yttrium-doped Ga0.75Sc0.25N, rocksalt phase, doping level 16.7% of cation sites, fully relaxed, single Ga28Sc12Y8N48 SQS by r²SCAN+rVV10 → average Bader charge of Ga 1.65 e, average Bader charge of Sc 1.92 e, average Bader charge of Y 2.00 e, average Bader charge of N -1.77 e
P21/c monoclinic phase of ZrO2 with Ga dopants on 6.25% of cation sites and Nb co-dopants on 6.25%, fully relaxed, single Zr28Ga2Nb2O64 SQS by r²SCAN+rVV10 → average Bader charge of Ga 2.02 e, average Bader charge of Zr 2.68 e, average Bader charge of Nb 2.88 e, average Bader charge of O -1.33 e
Ga-doped polar orthorhombic Hf0.5Zr0.5O2 (Pca2₁) with Ga on 6.25% of cation sites and charge-compensating vacancies on 1.56% of O sites, epitaxially strained to the (001) plane of the polar phase at +3% biaxial strain, in its own lowest-energy orientation, single Hf15Zr15Ga2O63 SQS by r²SCAN+rVV10 → average Bader charge of Ga 2.00 e, average Bader charge of Hf 2.73 e, average Bader charge of Zr 2.69 e, average Bader charge of O -1.35 e
wurtzite GaN with 8.33% Mg and 8.33% Zr on the cation sublattice, fully relaxed, single Ga40Mg4Zr4N48 SQS by r²SCAN+rVV10 → average Bader charge of Ga 1.66 e, average Bader charge of Mg 1.70 e, average Bader charge of Zr 2.30 e, average Bader charge of N -1.71 e